Computed values

An In atom (neighbours O at 2.10, 2.12, 2.13, 2.13 and 2.20 Å; nearest metal Ga at 2.91 Å; 2.89 Å from the defect) at interstitial H (charge +1; as a hydroxyl; nearest metals In at 2.6 Å, In at 2.6 Å, In at 2.9 Å, Ga at 3.1 Å and In at 3.1 Å) in amorphous InGaZnO4 of low density (5.24 g/cm³) was studied in r²SCAN (remark: not checked against measurements; a learned potential made the glass; without the cell's charged background, about 0.2 eV higher per unit of positive charge; with the core hole its sign may differ), where its In 1s binding energy shift without final-state effects, relative to the In average in the defect-free film equals 0.34 eV and its In 1s binding energy shift in the initial-state approximation, relative to the same atom without the defect equals 0.20 eV.